Calculated properties

## amorphous InGaZnO4, In atom (bonded to 6 O at 2.06 to 2.36 Å), defect-free, quenched sample 8
LAK on r²SCAN geometries results
remark: such values missed their lab check, which had only other elements; a learned potential made the glass
C_Q(¹¹⁵In): -294 MHz